At the HISS level, C_i in monoclinic hafnium oxide (total magnetization (μB): 1 for q = +3, 0 for q = +2, metastable minimum for q = +2) (remark: one charge is never the lowest (negative U); the host also self-traps holes; such values missed their lab check) shows an emission FWHM at 0 K for hole capture in charge state +2 of 0.68 eV.